First-principles data

Formula	Symmetry	Theory	Result
Rb2HgV2O7	R-3m	r2SCAN shifted to the HSE06 gap	n(0) 1.83; electronic part of the relative permittivity (εel) 3.33; n(589 nm) 1.87; long-wavelength refractive-index anisotropy 0.080; Δn at 589 nm 0.085; Abbe number (νd) 24
CuYSrTe3	P21/m, no. 11	r2SCAN+rVV10 shifted to the HSE06 gap	n(0) 2.77; electronic part of the relative permittivity (εel) 7.65; n(589 nm) 3.16; long-wavelength refractive-index anisotropy 0.104; Δn at 589 nm 0.227; direct-transition absorption onset at α = 1 × 10⁴ cm⁻¹ 1.98 eV